Simulation summary

According to rev-vdW-DF2, CH3 adsorbed on a (211) iridium surface already carrying 1.6 ethylcyclopentadienyl ligands per square nanometer (slab cell with a surface area of 1.82 nm²) has a Bader charge on the adsorbate (net) of -0.20 e, a change in work function due to adsorption of -0.10 eV and an ω_max of the adsorbate (harmonic) of 3004 1/cm.